Compound & Symmetry & Functional & Remark & Energy of mixing from AlH3 and AlF3 in the R-3c structure [meV/atom] \\
\hline
Al2F5H & C2, No. 5 & DFT-LDA & doubtful: it includes the strain energy of another functional's geometry & 22.66 \\